First-principles data

With PET-MAD-S 1.6 (machine-learned potential), we obtain for trigonal AuGaTe2 (P3m1) an isotropic shear modulus μ (Hill approximation) of 13.16 GPa, a Young's modulus (Voigt–Reuss–Hill average) of 36.31 GPa, a C11 of 72.95 GPa, a C12 of 49.48 GPa, a C13 of 30.69 GPa and a C33 of 86.58 GPa.
Calculations on tetragonal GdYN2 (P4/mmm) with PET-OMat-S (machine-learned potential) yield an isotropic shear modulus μ (Hill approximation) of 109.7 GPa, a Young's modulus (Voigt–Reuss–Hill average) of 264.2 GPa, a C11 of 293.7 GPa, a C12 of 76.82 GPa, a C13 of 75.82 GPa and a C33 of 297.7 GPa.
Calculations on cubic MgZnGa4O8 (F-43m) with SevenNet-0 (machine-learned potential) yield an isotropic shear modulus μ (Hill approximation) of 64.03 GPa, a Young's modulus (Voigt–Reuss–Hill average) of 169.6 GPa, a highest zone-center phonon frequency of the computed cell of 658.4 cm⁻¹, a mixing energy relative to ZnGa2O4 and MgGa2O4 in the Fd-3m structure of -1.778 meV/atom, a Hill-averaged Poisson ratio of 0.324 and a polycrystalline longitudinal sound velocity of 6.719 km/s.
Calculations on orthorhombic CoPtSi2 (Pmc21) with PET-OMat-S (machine-learned potential) yield an isotropic shear modulus μ (Hill approximation) of 82.73 GPa and a Young's modulus (Voigt–Reuss–Hill average) of 215.6 GPa.
With MACE-MPA-0 (machine-learned potential), we obtain for orthorhombic CoNiCu2 (Pmmm) an isotropic shear modulus μ (Hill approximation) of 68.28 GPa, a Young's modulus (Voigt–Reuss–Hill average) of 178.9 GPa, a Hill-averaged Poisson ratio of 0.310, a polycrystalline longitudinal sound velocity of 5.292 km/s, a speed of sound (shear waves, polycrystal) of 2.778 km/s and a θ_D^el of 410.0 K.
With MACE-MPA-0 (machine-learned potential), we obtain for Pt3Pd2 (R-3m) an isotropic shear modulus μ (Hill approximation) of 58.25 GPa, a Young's modulus (Voigt–Reuss–Hill average) of 160.2 GPa, a C11 of 324.0 GPa, a C12 of 175.8 GPa, a C13 of 153.3 GPa and a C33 of 308.4 GPa.
With MACE-MPA-0 (machine-learned potential), we obtain for rock-salt indium(II) selenide (Fm-3m) an isotropic shear modulus μ (Hill approximation) of 16.20 GPa, a Young's modulus (Voigt–Reuss–Hill average) of 42.03 GPa, a C11 of 69.11 GPa, a C12 of 17.19 GPa, a C44 of 11.70 GPa and a Hill-averaged Poisson ratio of 0.297.
Calculations on Ge2AsP (Cm) with MACE-MPA-0+D3(BJ) (machine-learned potential) yield an isotropic shear modulus μ (Hill approximation) of 28.64 GPa, a Young's modulus (Voigt–Reuss–Hill average) of 72.41 GPa and a Hill-averaged Poisson ratio of 0.264.
With PET-OMat-S (machine-learned potential), we obtain for trigonal Ga6As2PSb3 (P31m) an isotropic shear modulus μ (Hill approximation) of 30.79 GPa, a Young's modulus (Voigt–Reuss–Hill average) of 76.93 GPa, a highest zone-center phonon frequency of the computed cell of 321.5 cm⁻¹, a mixing energy relative to Ga2AsSb and Ga2PSb in the P3m1 structure of -1.807 meV/atom, a Hill-averaged Poisson ratio of 0.249 and a calculated Vickers hardness (empirical relation) of 4.649 GPa.
With LDA, we obtain for monoclinic Sn2AsPCl2 (Pm) an isotropic shear modulus μ (Hill approximation) of 15.05 GPa, a Young's modulus (Voigt–Reuss–Hill average) of 38.67 GPa and a Hill-averaged Poisson ratio of 0.285.
With rigid-ion Morse (force field), we obtain for monoclinic Mg4ZnO5 (C2/m) an isotropic shear modulus μ (Hill approximation) of 103.0 GPa and a Young's modulus (Voigt–Reuss–Hill average) of 257.8 GPa.
Calculations on trigonal Mg2CdZnO4 (P3m1) with MACE-MPA-0 (machine-learned potential) yield an isotropic shear modulus μ (Hill approximation) of 34.12 GPa, a Young's modulus (Voigt–Reuss–Hill average) of 92.22 GPa, a C11 of 148.7 GPa, a C12 of 79.15 GPa, a C13 of 75.74 GPa and a C33 of 174.8 GPa.
With MACE-MPA-0 (machine-learned potential), we obtain for rhombohedral Lu4Pt2CoNiSb4 (R3m) an isotropic shear modulus μ (Hill approximation) of 51.38 GPa, a Young's modulus (Voigt–Reuss–Hill average) of 133.0 GPa, a C11 of 173.7 GPa, a C12 of 74.98 GPa, a C13 of 73.94 GPa and a C33 of 175.1 GPa.
With SevenNet-l3i5 (machine-learned potential), we obtain for orthorhombic Ir3RuRh6Ni2Al12 (Fmm2) an isotropic shear modulus μ (Hill approximation) of 52.24 GPa, a Young's modulus (Voigt–Reuss–Hill average) of 143.9 GPa, a highest zone-center phonon frequency of the computed cell of 342.5 cm⁻¹, a mixing energy relative to Ru2Rh3NiAl6 and Ir2Rh3NiAl6 in the Pmmm structure of -3.806 meV/atom, a Hill-averaged Poisson ratio of 0.378 and a polycrystalline longitudinal sound velocity of 5.445 km/s.
Calculations on monoclinic In2GaAl3Sb6 (Cm) with PET-MAD-S 1.6 (machine-learned potential) yield an isotropic shear modulus μ (Hill approximation) of 24.46 GPa, a Young's modulus (Voigt–Reuss–Hill average) of 62.57 GPa, a Hill-averaged Poisson ratio of 0.279 and a calculated Vickers hardness (empirical relation) of 3.693 GPa.
With PET-MAD-S 1.6 (machine-learned potential), we obtain for monoclinic Al3GaN4 (Pm) an isotropic shear modulus μ (Hill approximation) of 122.4 GPa, a Young's modulus (Voigt–Reuss–Hill average) of 303.4 GPa, a Hill-averaged Poisson ratio of 0.239, a calculated Vickers hardness (empirical relation) of 18.49 GPa, a polycrystalline longitudinal sound velocity of 9.420 km/s and a speed of sound (shear waves, polycrystal) of 5.516 km/s.
With SevenNet-l3i5 (machine-learned potential), we obtain for BaSrZr2O6 (Pmn21) an isotropic shear modulus μ (Hill approximation) of 75.47 GPa, a Young's modulus (Voigt–Reuss–Hill average) of 192.5 GPa, a highest zone-center phonon frequency of the computed cell of 769.2 cm⁻¹, a mixing energy relative to SrZrO3 and BaZrO3 in the Pnma structure of 11.88 meV/atom, a Hill-averaged Poisson ratio of 0.276 and a polycrystalline longitudinal sound velocity of 6.585 km/s.
With PET-OMAD-S (machine-learned potential), we obtain for orthorhombic Pb2SSe (Pmn21) (remark: doubtful) an isotropic shear modulus μ (Hill approximation) of 23.23 GPa, a Young's modulus (Voigt–Reuss–Hill average) of 60.35 GPa, a Hill-averaged Poisson ratio of 0.299, a polycrystalline longitudinal sound velocity of 3.173 km/s, a speed of sound (shear waves, polycrystal) of 1.699 km/s and a θ_D^el of 188.1 K.
Calculations on orthorhombic Al8N2As4SbP (Fmm2) with MACE-MPA-0 (machine-learned potential) yield an isotropic shear modulus μ (Hill approximation) of 30.33 GPa, a Young's modulus (Voigt–Reuss–Hill average) of 81.87 GPa, a highest zone-center phonon frequency of the computed cell of 440.1 cm⁻¹, a mixing energy relative to Al4NAs2Sb and Al4NAs2P in the Pmm2 structure of 21.24 meV/atom, a Hill-averaged Poisson ratio of 0.349 and a calculated Vickers hardness (empirical relation) of 4.580 GPa.
Calculations on Mg4SiGe3N8 (P1) with PET-OMat-S (machine-learned potential) yield an isotropic shear modulus μ (Hill approximation) of 90.16 GPa, a Young's modulus (Voigt–Reuss–Hill average) of 225.3 GPa, a highest zone-center phonon frequency of the computed cell of 819.9 cm⁻¹, a mixing energy relative to MgGeN2 and MgSiN2 in the Pna21 structure of 3.883 meV/atom, a Hill-averaged Poisson ratio of 0.249 and a polycrystalline longitudinal sound velocity of 8.199 km/s.
Calculations on rhombohedral In3Ga2PAs4 (R3m) with PET-OMat-S (machine-learned potential) yield an isotropic shear modulus μ (Hill approximation) of 28.38 GPa, a Young's modulus (Voigt–Reuss–Hill average) of 72.07 GPa, a C11 of 94.25 GPa, a C12 of 32.65 GPa, a C13 of 27.55 GPa and a C33 of 105.5 GPa.
Calculations on monoclinic ZrSnO4 (P21/c) with rigid-ion Morse (force field) yield an isotropic shear modulus μ (Hill approximation) of 137.7 GPa, a Young's modulus (Voigt–Reuss–Hill average) of 350.2 GPa, a Hill-averaged Poisson ratio of 0.271, a polycrystalline longitudinal sound velocity of 8.115 km/s, a speed of sound (shear waves, polycrystal) of 4.545 km/s and a θ_D^el of 669.8 K.
With PET-OMat-S+D3(BJ) (machine-learned potential), we obtain for monoclinic InSbY3Al3N8 (Pm) an isotropic shear modulus μ (Hill approximation) of 50.14 GPa, a Young's modulus (Voigt–Reuss–Hill average) of 129.7 GPa, a highest zone-center phonon frequency of the computed cell of 783.4 cm⁻¹, a Hill-averaged Poisson ratio of 0.293, a polycrystalline longitudinal sound velocity of 5.732 km/s and a speed of sound (shear waves, polycrystal) of 3.100 km/s.
With PET-OMAD-S (machine-learned potential), we obtain for In5AlN2Sb4 (Pm) an isotropic shear modulus μ (Hill approximation) of 20.51 GPa, a Young's modulus (Voigt–Reuss–Hill average) of 54.88 GPa, a highest zone-center phonon frequency of the computed cell of 483.8 cm⁻¹, a Hill-averaged Poisson ratio of 0.338, a polycrystalline longitudinal sound velocity of 3.740 km/s and a speed of sound (shear waves, polycrystal) of 1.851 km/s.